Computed values

With HSE06 + SOC, we obtain for CB electrons in monoclinic CaGe$_4$O$_9$ (space group C2, No. 5) a S at carrier concentration 1e+18 cm⁻³ and T = 600 K of -454 uV/K, a S at carrier concentration 1e+19 cm⁻³ and T = 600 K of -260 uV/K and a S at carrier concentration 1e+20 cm⁻³ and T = 600 K of -97 uV/K. With r²SCAN + SOC, we obtain for CB electrons in hexagonal ZnO (space group P6$_3$mc, No. 186) a S at carrier concentration 1e+18 cm⁻³ and T = 600 K of -375 uV/K, a S at carrier concentration 1e+19 cm⁻³ and T = 600 K of -189 uV/K and a S at carrier concentration 1e+20 cm⁻³ and T = 600 K of -60 uV/K.